crystal; case; method; remark; EB(O 1s) (adsorbate-free surface E_vac = 0, calibrated to one experimental line) [eV]; XPS chemical shift of O 1s from the substrate component [eV]
OH-terminated α-cristobalite SiO2(101) bearing 4.9 single Si–OH groups per square nanometer; "surface O atom (bonded to H and Si, and to Mo of the adsorbate; level with the adsorbate-free surface's top heavy atom) beside the adsorbed product of the step O-MoCl2(OH)2* + H2O → O-MoCl(OH)3* + HCl (earlier: MoCl5 binds at O-H and loses Cl as HCl, then H2O replaces the grafted group's Cl with OH, releasing HCl (twice)), adsorbate coverage of 0.61 per nm²"; PBEsol ΔSCF on r²SCAN+rVV10 geometries; "its lab check passed, but had no case like this; the product may have lower forms"; 538.91; 0.96